Calculated properties

DFT-HSE06 predicts that Si-site Re in Co₃Si (P6₃/mmc) (substituted fraction x = 1/6) has a mean density of states in a window of roughly ±0.4 eV centred on E_F of 0.537 states/eV per atom.
DFT-r2SCAN gives SnSi₄Ge₄C (Cm) a volume of 20 Å³ per atom.
optPBE-vdW gives Ta₃Nb₂W₅ (P2/m) (remark: doubtful) a mean density of states in a window of roughly ±0.2 eV centred on E_F of 0.661 states/eV per atom.
DFT-r2SCAN predicts that the (110) surface of beta-Co2As2O7 (C2/m) (5.0 Å film) has a valence band maximum below the vacuum level of 6.4 eV.
DFT (LDA) predicts that a neutral Ni vacancy (site 2 of 2) in Ni₃GeSe₄ (I4̄2m) (32-atom host supercell) has a mean density of states in a window of roughly ±0.4 eV centred on E_F of 0.815 states/eV per atom.
DFT-HSE06 gives Cu-site Cd in BaCu₂O₂ (I4₁/amd) (substituted fraction x = 1/12) a calculated largest gap near E_F of 1.338 eV, a calculated occupied-unoccupied gap of 0.765 eV, a net magnetic moment of the simulation cell (spin only) of 0.999 μ_B and a max. atomic spin moment m_s of 0.177 μ_B.
MACE-MPA-0 (machine-learned potential) gives Mg4Zr3TiO12 (P-1) a Debye temperature from elastic constants of 634.5 K.
DFT-HSE06 predicts that Ti2CrCN2 (I4mm) (remark: not the ground state) has a mean density of states in a window of roughly ±0.4 eV centred on E_F of 0.179 states/eV per atom, a spin polarization around the Fermi energy of -34.21 % and a max. atomic spin moment m_s of 2.503 μ_B.
HISS predicts that Pd substituting for Li in LiBa2AgP2 (P-6m2) (1 in 4) (remark: doubtful) has a net magnetic moment of the simulation cell (spin only) of 0.000 μ_B and a max. atomic spin moment m_s of 0.093 μ_B.
DFT-PBEsol predicts that neutral antisite Ge on the Zn sublattice in Rh₂ZnGe (Fm3̄m) (32-atom cell, chemical potentials of the pure elements) has an energy of formation of 0.7 eV.
DFT-HSE06 predicts that CaLa₃Pt₂ (Pmc2₁) has a calculated energy band gap of 0.0 eV.
WC gives the (0001) surface of Fe2Co2Ge (R-3m) (8.2 Å film) a mean density of states in a window of roughly ±0.2 eV centred on E_F of 0.506 states/eV per atom, a spin polarization around the Fermi energy of -19.41 % and a max. atomic spin moment m_s of 2.807 μ_B.
TPSS predicts that the (010) Ga₃Al₂P₅ surface (Imm2) (9.6 Å thick) (remark: doubtful: it includes the strain energy of another functional's geometry) has a surface energy γ of 0.7 J/m^2.
PBEsol+DMFT predicts that a neutral As vacancy in Rh2Ni2AsP (P4mm) (24-atom cell) has a long-time d-shell moment in the paramagnet (maximum over sites) of 0.121 μ_B and a largest instantaneous d-electron local moment of 1.193 μ_B.
DFT-PBEsol predicts that Hf2V2C3 (C2/m) has a mean density of states in a window of roughly ±0.2 eV centred on E_F of 0.404 states/eV per atom, an isotropic shear modulus μ (Hill approximation) of 150.5 GPa, an isotropic Young's modulus in the Voigt–Reuss–Hill (VRH) scheme of 366.5 GPa, a ν (Hill average) of 0.217, a speed of sound (longitudinal, polycrystalline) of 6.484 km s⁻¹ and a polycrystalline shear wave velocity of 3.896 km s⁻¹.
DFT (LDA) predicts that the (100) Mo₂RuTe₄ surface (P1̄) (13.8 Å thick) (remark: doubtful: it includes the strain energy of another functional's geometry) has a surface energy γ of 0.4 J/m^2.